Computed values

La3Pd in Cmcm, No. 63 was studied in optB88-vdW, where its density of electronic states g(E) within roughly 0.4 eV on either side of the Fermi level equals 1.271 states/eV per atom.
A substitutional Al impurity at the Mg site (Al_Mg) (next to 4 Ag and 4 Mg) in Mg2LaAg in F-43m, No. 216 (1-in-16 replacement) was studied in r2SCAN+SOC, where its density of electronic states g(E) within roughly 0.4 eV on either side of the Fermi level equals 0.495 states/eV per atom.